Simulation summary

compound	system	method	average Mn–O(ligand) bond length [Å]	average Mn–OH₂ bond length [Å]	number of hydrogen bonds accepted from the solute by outer-shell water molecules	count of accepted hydrogen bonds from outer-sphere water
aqueous [Mn(NO3)2(H2O)4]	pentagonal bipyramidal, sextet, ligand bound by 3 O; ligand, in any protonation state: nitrate	B3LYP-D4/C-PCM with 12 explicit outer waters	2.411	2.211	6	7